Calculated properties

Ba7Te5Se in Cmcm
functional: r2SCAN+rVV10
states at Fermi level with spin-orbit coupling: 0.30 per eV per atom

monoclinic Y5GeTe5 in C2/m, #12
functional: r2SCAN+rVV10
states at Fermi level with spin-orbit coupling: 0.22 per eV per atom